Calculated properties

orthorhombic PbSiGe₆ [Amm2], under uniaxial strain of +1.6% in the [010] direction
functional: PBEsol+D3
volume: 24 Å³ per atom

MgCdSn2O6 [R3]
functional: DFT (r2SCAN)
remark: doubtful: it includes the strain energy of another functional's geometry
formation energy: -2.0 eV per atom

monoclinic SnSi₂O₆ [C2]
functional: DFT-PBEsol
theoretical smallest direct gap: 3.518 eV

rhombohedral PbSiCSn [R3m]
functional: rVV10
volume: 21 Å³ per atom

SrMgS2 [R-3m]
functional: DFT-PBEsol
elastic constant C13: 40.88 GPa
elastic constant C33: 113.6 GPa
elastic constant C44: 41.66 GPa
Poisson's ratio (Hill average): 0.261
longitudinal speed of sound in a polycrystal: 5.774 km/s
transverse speed of sound in a polycrystal: 3.283 km/s

monoclinic elemental selenium [C2/m]
functional: DFT (LDA)
mean Fermi velocity: 6.120 10⁵ m/s

rhombohedral Co-Ni compound CoNi₃ [R-3m], biaxially strained by -1.5% in the (0001) plane
functional: DFT (LDA)
density of states within about 0.2 eV of the Fermi level: 1.184 states/eV per atom
mean Fermi velocity: 2.987 10⁵ m/s
spin polarisation near the Fermi level: -68.93 %
largest spin moment on one atom: 1.531 μB
energy relative to the unstrained cell: 8.509 meV/atom
mean in-plane stress, positive in tension: -9.309 GPa
experiment: unstrained CoNi3 (Fm-3m): ordered moment = 1.9 μB (for Co, neutron diffraction)

CdZnSe2 [Cm], -0.8% biaxial strain in the (001) plane
functional: Stillinger-Weber (force field)
energy relative to the unstrained cell: 1.158 meV/atom
mean in-plane stress, positive in tension: -0.930 GPa

Nd2SbO2 [I4/mmm], -1% biaxial strain in the (110) plane
functional: DFT-PBE
remark: doubtful: the reference from which the result counts may be unsound
energy relative to the unstrained cell: -50.80 meV/atom

monoclinic Mg₂Hg₂Se₃Te [Cm]
functional: PET-MAD-S 1.6 (machine-learned potential)
shear modulus (Hill average): 14.80 GPa
Young's modulus (Hill average): 39.86 GPa
Poisson's ratio (Hill average): 0.347
longitudinal speed of sound in a polycrystal: 3.320 km/s
transverse speed of sound in a polycrystal: 1.609 km/s
elastic Debye temperature: 174.1 K

B2Al2Sb3As [R3m]
functional: TPSS
remark: doubtful: it includes the strain energy of another functional's geometry
formation energy: 0.3 eV per atom

trigonal lanthanum yttriate [P-3m1], under biaxial strain of +3% in the (0001) plane, other dimensions fixed
functional: DFT-PBEsol
energy relative to the unstrained cell: 27.03 meV/atom
mean in-plane stress, positive in tension: 9.493 GPa